Simulation summary

Within PET-MAD-S 1.6 (machine-learned potential), W$_{6}$PtAl [No. 200] is found to have a formation energy of -0.1 eV/atom.

Sn$_{3}$GeO$_{8}$ [No. 115] was studied in PBEsol, where its formation energy equals -1.6 eV/atom.

Within optB86b-vdW, VTi$_{3}$C$_{2}$Si$_{2}$ [No. 25] (remark: doubtful: it includes the strain energy of another functional's geometry) is found to have a formation energy of -0.3 eV/atom.

ZrSn$_{2}$S$_{6}$ [No. 148] was studied in optB88-vdW (remark: doubtful: it includes the strain energy of another functional's geometry), where its formation energy equals -0.9 eV/atom.